## clean ruthenium (0001) surface, reaction Ru(EtCp)2 → C14H17Ru* + H* (by C-H scission; Ru(EtCp)2 = bis(ethylcyclopentadienyl)ruthenium) at a full inhibitor layer of imidazole (bound by imidazole → C3H3N2* + ½ H2; 4.4 per nm²), 1.57 nm² cell, gas at 10 Pa
transition-state theory on rev-vdW-DF2//r²SCAN+rVV10 results
remark: not checked against measurements; assumes that the H is carried off; the inhibitors move aside, over an unknown barrier; the top may be a constrained point on the way into the layer; with estimated vibrations
log10 of the net turnover frequency in s⁻¹ at 150 °C, neglecting competing reactions: -15.9
log10 of the net turnover frequency in s⁻¹ at 250 °C, neglecting competing reactions: -13.2
log10 of the net turnover frequency in s⁻¹ at 350 °C, neglecting competing reactions: -11.3

## clean molybdenum (110) surface, dicarbonyl(methylcyclopentadienyl)(nitrosyl)molybdenum adsorbed on a full inhibitor layer of aniline (bound by aniline → C6H6N* + ½ H2; 2.6 per nm²), less one molecule per cell,, 1.54 nm² cell
transition-state theory on r²SCAN+rVV10 results
remark: not checked against measurements; the adsorbed molecule has taken so much charge that it has all but reacted; with estimated vibrations
Ea(molecular desorption, 250 °C) in the Arrhenius rate law: 6.42 eV
log10(A_des / s⁻¹) for molecular desorption at 250 °C: 21.4
log10 of the molecular desorption rate constant in s⁻¹ at 150 °C: -55.1
log10 of the molecular desorption rate constant in s⁻¹ at 250 °C: -40.5
log10 of the molecular desorption rate constant in s⁻¹ at 350 °C: -30.6